Calculated properties

Formula  Symmetry  Case  Method  Remark  Result
non-crystalline HfO2 with 6.7 surface OH groups per square nanometer  -  reaction [C4H9O3P]H* + Hf(OtBu)4 → [C4H9O3P]Hf(OtBu)3* + tBuOH (Hf(OtBu)4 = tetrakis(tert-butoxo)hafnium) at a full inhibitor layer of butylphosphonic acid (bound by BuPO3H2 + OH* → PC4H10O3* + H2O; 3.3 per nm²), less one molecule per cell,, 1.19 nm² surface unit cell  optB88-vdW//r2SCAN+rVV10  not checked against measurements; one patch of a glass that a learned potential made; other bonds change too  reaction energy to the adsorbed products, relative to the separated reactants -1.57 eV; ΔE_rxn (separated reactants → separated products) -0.58 eV
atomic F adlayer on Ni(111)  -  0.85 nm² surface supercell  rev-vdW-DF2  not checked against measurements  average formation energy per adsorbate with respect to F2 gas, 16.5 adsorbates/nm² -2.35 eV; average formation energy per adsorbate with respect to F2 gas, 18.9 adsorbates/nm² -2.19 eV
SiO2(101) surface (α-cristobalite) bearing 4.9 OH/nm² as single silanols  -  reaction O-Hf(C5H5)(NMe2)2* + H → O-Hf(C5H5)(NMe2)* + HNMe2 (ligand's removal by a hydrogen atom; following O-H* + HfCp(NMe2)3 → O-Hf(C5H5)(NMe2)2* + HNMe2; the grafted Hf is bonded to one O of the surface), surface cell area 1.63 nm²  transition-state theory on rev-vdW-DF2//r2SCAN+rVV10  not checked against measurements; the surface has already gained unpaired spins  log10 of the rate constant in s⁻¹ from the adsorbed state at 100 °C 10.0; log10 of the rate constant in s⁻¹ from the adsorbed state at 200 °C 10.7; log10 of the rate constant in s⁻¹ from the adsorbed state at 300 °C 11.1; log10 of the rate constant in s⁻¹ from the adsorbed state at 400 °C 11.4
dissociative electron ionisation of an isolated RhCl(CO)2 molecule into RhCl(CO)⁺, neutral CO and 2 outgoing electrons  -  -  CCSD(T)//ωB97X-D3(BJ)  not checked against measurements  0 K thermochemical threshold energy 11.10 eV
bare W(110) slab  -  reaction MoOCl4 → MoOCl3* + Cl* at a full inhibitor layer of butanethiol (bound by BuSH → C4H9* + S* + ½ H2; 2.7 per nm²), less one molecule per cell,, 1.48 nm² surface unit cell  rev-vdW-DF2//r2SCAN+rVV10  not checked against measurements  ΔE‡ relative to the separated reactants -4.43 eV; activation barrier relative to the adsorbed state 0.18 eV
the gas-phase dissociation Te(SiH3)Cl⁻ → TeCl + SiH3⁻  -  -  ωB97M-V//ωB97X-D3(BJ)  not checked against measurements  energy of dissociation at 0 K 2.97 eV
Cu  Fm-3m  aluminum impurity atom on the (100) facet, one Al solute per 7.6 Å of ledge, unreconstructed vicinal (9 -1 1) face with ledges along [011] and terraces 11.4 Å across, energy zero taken as Al embedded mid-terrace in the top layer, replacing one Cu  r2SCAN+rVV10 on rescaled PBEsol geometries  not checked against measurements  site energy for substitution of a step-edge Cu atom 0.03 eV; substitutional site energy at a surface-layer Cu position at the step bottom -0.02 eV; site energy E_site as an adatom attached to the step edge (bulk reference for the extra host Cu atom) 0.38 eV; site energy as a terrace adatom (extra Cu atom referenced to the bulk) 0.90 eV
gas-phase ion-pair formation e⁻ + InMeI2 → InMeI⁺ + I⁻ + e⁻  -  -  CCSD(T)//ωB97X-D3(BJ)  not checked against measurements  0 K thermochemical threshold energy 6.53 eV
unimolecular decomposition of ZnCl(OAc)(g) to Zn(OAc)(g) and Cl(g)  -  -  B2GP-PLYP-D3(BJ)//ωB97X-D3(BJ)  not checked against measurements  bond strength (BDE, 0 K) 4.37 eV
B33 AlZr  -  -  r2SCAN + Boltzmann transport  this method missed its lab check  ρa(373 K), phonon-limited 23.1 μΩ cm; b-axis phonon-limited resistivity at 373 K 59.5 μΩ cm; ρph along the c axis at 373 K 51.2 μΩ cm; ρph,avg at 373 K (average over directions) 37.6 μΩ cm
gaseous GeCl3(NHtBu)  -  name: (tert-butylamino)trichlorogermane  binary-encounter-Bethe (BEB) theory on Hartree-Fock orbitals with an ωB97M-V threshold  not checked against measurements  rate coefficient for ionization by electron impact (Maxwell–Boltzmann distribution, k_BT_e = 2 eV) 3.3e-16 m³/s; rate coefficient for ionization by electron impact (Maxwell–Boltzmann distribution, k_BT_e = 3 eV) 3.3e-15 m³/s; rate coefficient for ionization by electron impact (Maxwell–Boltzmann distribution, k_BT_e = 5 eV) 2.6e-14 m³/s; rate coefficient for ionization by electron impact (Maxwell–Boltzmann distribution, k_BT_e = 10 eV) 1.5e-13 m³/s
an isolated pair of neutral H and Ti atoms  -  lowest electronic state found, relative to the separate atoms  scalar-relativistic r2SCAN  not checked against measurements; r2SCAN's free Ti atom has a configuration that isn't the lowest in CCSD(T)  interatomic potential at 0.35 Å 179.8 eV; interatomic potential at 0.4 Å 128.1 eV; interatomic potential at 0.45 Å 92.81 eV; interatomic potential at 0.5 Å 68.33 eV; interatomic potential at 0.6 Å 38.88 eV; interatomic potential at 0.7 Å 23.26 eV